[r2SCAN+rVV10] freestanding Hf0.5Zr0.5O2 membrane with (100) faces and 6 cation layers, derived from the polar oIII polymorph (Pca2_1), polar axis c, Hf and Zr in alternate planes, 1×2 cell, bare (remark: not checked against measurements): mean bond length of O bound to 2 cations (at the polarization's negative face) = 2.02 Å, mean Bader charge of O bound to 2 cations (at the polarization's negative face) = -1.27 e, mean bond length of O bound to 3 cations (at the polarization's negative face) = 2.08 Å, mean Bader charge of O bound to 3 cations (at the polarization's negative face) = -1.31 e, mean bond length of O bound to 4 cations (at the polarization's negative face) = 2.23 Å, mean Bader charge of O bound to 4 cations (at the polarization's negative face) = -1.35 e
[r2SCAN+rVV10] freestanding ZrO2 membrane with (001) faces and 12 cation layers, derived from the polar oIII polymorph (Pca2_1), polar axis c, 1×2 cell, with 1 × (O²⁻ added on the positive face and O²⁻ taken off on the negative face) per 53 Å² cell (remark: not checked against measurements): mean bond length of O bound to 2 cations (at the polarization's negative face) = 2.01 Å, mean Bader charge of O bound to 2 cations (at the polarization's negative face) = -1.25 e, mean bond length of O bound to 3 cations (at the polarization's negative face) = 2.17 Å, mean Bader charge of O bound to 3 cations (at the polarization's negative face) = -1.34 e, mean bond length of O bound to 4 cations (at the polarization's negative face) = 2.23 Å, mean Bader charge of O bound to 4 cations (at the polarization's negative face) = -1.39 e
[r2SCAN+rVV10] freestanding HfO2 membrane with (111) faces and 5 cation layers, derived from the polar oIII polymorph (Pca2_1), polar axis c, with 1 × (O²⁻ added on the positive face and O²⁻ taken off on the negative face) per 45 Å² cell (remark: not checked against measurements): mean bond length of O bound to 2 cations (at the polarization's negative face) = 1.99 Å, mean Bader charge of O bound to 2 cations (at the polarization's negative face) = -1.30 e, mean bond length of O bound to 3 cations (at the polarization's negative face) = 2.18 Å, mean Bader charge of O bound to 3 cations (at the polarization's negative face) = -1.35 e, mean bond length of O bound to 4 cations (at the polarization's negative face) = 2.19 Å, mean Bader charge of O bound to 4 cations (at the polarization's negative face) = -1.35 e
[r2SCAN+rVV10] unsupported orthorhombic TiO2(110) film (α-PbO2 type, Pbcn, 5 cation layers), indexed on a 4.5 × 5.5 × 4.9 Å cell, bare (remark: not checked against measurements): mean bond length of O bound to 2 cations (at the surface) = 1.84 Å, mean Bader charge of O bound to 2 cations (at the surface) = -1.03 e, mean bond length of O bound to 3 cations (at the surface) = 1.96 Å, mean Bader charge of O bound to 3 cations (at the surface) = -1.21 e